Q: What does PET-OMat-S (machine-learned potential) give for TiIr2NiSi4 [Pm] (+3.38% shear strain between [100] and [010])?
A: The strain energy per atom is 1.137 meV per atom and the shear stress σs is 0.750 GPa.

Task: estimate the DFT-PBEsol result for orthorhombic CoWHf [Fmmm].
Answer: average volume per atom 15.1 Å^3/atom